{"formula": "Hf₂VZr", "sg": "Imm2, No. 44", "case": "biaxial ε∥ = +0.5%, (001) plane", "xc": "GGA-PBE", "volume per atom [A^3/atom]": 20.6}
{"formula": "O₄TiW", "sg": "Pmmm, No. 47", "case": "biaxial ε∥ = -1.5%, (100) plane", "xc": "vdW-DF2", "volume per atom [A^3/atom]": 11.5}